Computed values

VASP (PBEsol) predicts that ZnTe grown at 320 °C (anion share 0.3) with Cu at a doping level of 10^17.5 cm⁻³ (remark: an upper limit) has a log10 of the compensating charge per cm³ of 12. VASP (PBEsol with hybrid band edges) predicts that BP–BAs alloy (40% BAs) doped with Be to 10^17.15 cm⁻³, grown at 900 °C, anion share 0 and a hydrogen partial pressure of 10^−3 bar, with a post-growth anneal at 575 °C (remark: an upper limit) has a log10 of the compensating charge per cm³ of 12. HSE (25% exact exchange in Si, 33% in Ge) defect energies with mass action gives Si:Ga ([Ga] = 10^17.5 cm⁻³) grown at 720 °C (remark: an upper limit) a log10 of the compensating charge per cm³ of 12. VASP (PBEsol with hybrid band edges) predicts that SnSe grown at 300 °C (anion share 1) with Na at a doping level of 10^17.5 cm⁻³ (remark: an upper limit) has a log10 of the compensating charge per cm³ of 12.